DFT results

- bond cleavage in H₂O* to yield OH* and H* on Ir(211) with an acetylacetonate adlayer of 1.6 ligands nm⁻², 1.82 nm² cell, acac: acetylacetonate: rev-vdW-DF2 (remark: this method missed its lab check on clean surfaces' barriers; the layer rearranges into a lower form than its reference; the layer has a lower arrangement that the search missed; counts from the reactant's rearranged layer; the top may be too high, as its layer is in a higher form than the reactant's; the search may have missed a lower arrangement of the layer) reaction barrier measured from the adsorbed reactant 0.77 eV